1. TiSiGe (Amm2), biaxially strained by +1.5% in the (010) plane, cell otherwise fixed: r²SCAN N(E) within ~0.2 eV of E_F 0.258 states/eV per atom, energy difference ΔE with respect to the unstrained lattice 6.055 meV/atom, mean in-plane stress (negative in compression) 4.175 GPa
2. CaBe2Ge2-type LaPt2Ge2: r²SCAN N(E) within ~0.2 eV of E_F 0.502 states/eV per atom
3. Sc2Se3 (Fddd), -1.5% [001] uniaxial strain: HSE12s calculated lowest direct band-gap energy E_dir 1.465 eV [experiment: unstrained Sc2Se3 (Fddd): band gap 2.13 eV]
4. C4H5N3Te (P-1): rVV10 arithmetic mean of the Voigt and Reuss shear moduli 5.81 GPa, VRH Young's modulus 15.49 GPa, VRH Poisson's ratio 0.333
5. CdHg2Te3 (P-3m1): HSE (remark: doubtful) N(E) within ~0.2 eV of E_F 0.455 states/eV per atom
6. V4N (Pm-3m): GGA-PBEsol min. optical phonon freq. at Γ (imag. as negative) 192.1 1/cm
7. Sc3IrRhGe (I4/mmm): GGA-PBEsol E_f -0.90 eV/atom
8. TiSn2S2Te2Se2 (C2/m), (100) in-plane biaxial strain of -3%: r2SCAN+D3(BJ) volume per atom 25.8 Å³ per atom
9. AuCu3Sn4 (P-3m1): PET-MAD-S 1.6 (machine-learned potential) volume per atom 19.7 Å³ per atom
10. MgHg2Be2Te5 (R3m), at 4 GPa: r²SCAN volume per atom 27.7 Å³ per atom
11. FePtAl (P63/mmc): MACE-MPA-0 (machine-learned potential) E_f -0.58 eV/atom
12. Cs2PbCl2At2 (I4/mmm): GGA-PBEsol E_f -1.44 eV/atom